Calculated properties

According to r²SCAN + T-matrix and Boltzmann transport, the Si vacancy in beta-silicon nitride in P63/m, hexagonal (charge -4, no free-carrier scattering, 1e20 defects/cm³, averaged over directions) (remark: this method missed its lab check on dopants that give free carriers; the defect's scattering is probably a little low; this method makes the pure crystal's conductivity far too high; a lower structure may have been missed; this charge state may not be the stable one) has a Δ(1/κ) at 300 K of 7.0 m K/kW.